First-principles data

According to r²SCAN, β-Ga2O3:Re (C2/m) with [Re] = 3.2×10²¹ cm⁻³ (8.33% of the Ga sites) (neutral impurity under periodic boundary conditions, site surrounded by 6 O, cell held at the undoped r2SCAN lattice, without spin-orbit coupling) (remark: not checked against measurements; dopant states pin the Fermi level, so the carrier count is an estimate) has a shift of the valence band maximum on doping, referenced to the host atomic cores of -0.110 eV, a spectral weight retained by the valence band edge of 95 %, a Re contribution to the valence band maximum of 0.3 %, a VB edge exchange splitting (minority spin minus majority spin) of 0.045 eV, a ΔE_CBM (doped minus undoped, host cores aligned) of 0.156 eV and a Bloch character retained by the conduction band edge of 88 %.
At the HSE06 on r2SCAN geometries level, AlSb (F-43m) with C on 6.25% of the Sb sites (1.1×10²¹ cm⁻³) (periodic array of neutral dopants, at the undoped r2SCAN+rVV10 lattice, no spin-orbit coupling) (remark: not checked against measurements) shows a shift of the valence band maximum on doping, referenced to the host atomic cores of 0.130 eV, a spectral weight retained by the valence band edge of 91 %, a C contribution to the valence band maximum of 1.6 %, a ΔE_CBM (doped minus undoped, host cores aligned) of -0.020 eV, a Bloch character retained by the conduction band edge of 84 % and a C contribution to the conduction band minimum of 4.0 %.
According to r²SCAN, anatase TiO2 (I41/amd) with F/(F+O) = 3.12% (1.8×10²¹ cm⁻³) (neutral dopants on a regular lattice, r2SCAN cell of the dopant-free crystal, SOC off) (remark: not checked against measurements) has a shift of the valence band maximum on doping, referenced to the host atomic cores of -0.095 eV, a spectral weight retained by the valence band edge of 95 %, a F contribution to the valence band maximum of 0.1 %, a ΔE_CBM (doped minus undoped, host cores aligned) of 0.043 eV, a Bloch character retained by the conduction band edge of 98 % and a F contribution to the conduction band minimum of 0.0 %.
At the r²SCAN level, cubic ZnS (F-43m) with a 6.25% Al fraction on the Zn sublattice (1.6×10²¹ cm⁻³) (neutral dopants on a regular lattice, r2SCAN cell of the dopant-free crystal, SOC off) (remark: not checked against measurements) shows a shift of the valence band maximum on doping, referenced to the host atomic cores of -0.132 eV, a spectral weight retained by the valence band edge of 94 %, an Al contribution to the valence band maximum of 0.3 %, a ΔE_CBM (doped minus undoped, host cores aligned) of -0.094 eV, a Bloch character retained by the conduction band edge of 100 % and an Al contribution to the conduction band minimum of 2.7 %.
According to r²SCAN, cubic SrTiO3 (Pm-3m) with a 12.5% Sb fraction on the Ti sublattice (2.1×10²¹ cm⁻³) (neutral dopants on a regular lattice, r2SCAN cell of the dopant-free crystal, SOC off) (remark: not checked against measurements; forms that distort the whole host were lower) has a shift of the valence band maximum on doping, referenced to the host atomic cores of -0.201 eV, a spectral weight retained by the valence band edge of 99 %, a Sb contribution to the valence band maximum of 0.0 %, a ΔE_CBM (doped minus undoped, host cores aligned) of 0.190 eV, a Bloch character retained by the conduction band edge of 72 % and a Sb contribution to the conduction band minimum of 0.1 %.
At the LAK on r2SCAN+rVV10 geometries level, 2H-MoS2:O (P63/mmc, 6.25% S-site substitution, [O] = 2.3×10²¹ cm⁻³) (neutral dopants periodically arranged in the layered bulk, cell fixed to the undoped r2SCAN+rVV10 one, spin-orbit interaction omitted) (remark: not checked against measurements) shows a shift of the valence band maximum on doping, referenced to the host atomic cores of 0.076 eV, a spectral weight retained by the valence band edge of 92 %, an O contribution to the valence band maximum of 5.3 %, a ΔE_CBM (doped minus undoped, host cores aligned) of 0.076 eV, a Bloch character retained by the conduction band edge of 95 % and an O contribution to the conduction band minimum of 1.4 %.
At the HSE06 on r2SCAN geometries level, Br-substituted In2O3 (Ia-3, 2.08% of O atoms replaced, dopant density 9.5×10²⁰ cm⁻³) (neutral dopants on a regular lattice, r2SCAN cell of the dopant-free crystal, SOC off) (remark: not checked against measurements) shows a shift of the valence band maximum on doping, referenced to the host atomic cores of -0.031 eV, a spectral weight retained by the valence band edge of 96 %, a Br contribution to the valence band maximum of 2.0 %, a ΔE_CBM (doped minus undoped, host cores aligned) of -0.106 eV, a Bloch character retained by the conduction band edge of 98 % and a Br contribution to the conduction band minimum of 1.0 %.
At the LAK on r2SCAN geometries level, rutile GeO2 (P42/mnm) with Cl on 2.08% of the O sites (1.5×10²¹ cm⁻³) (periodic array of neutral dopants, at the undoped r2SCAN lattice, no spin-orbit coupling) (remark: not checked against measurements) shows a shift of the valence band maximum on doping, referenced to the host atomic cores of -0.024 eV, a spectral weight retained by the valence band edge of 96 %, a Cl contribution to the valence band maximum of 1.7 %, a ΔE_CBM (doped minus undoped, host cores aligned) of -0.027 eV, a Bloch character retained by the conduction band edge of 98 % and a Cl contribution to the conduction band minimum of 1.3 %.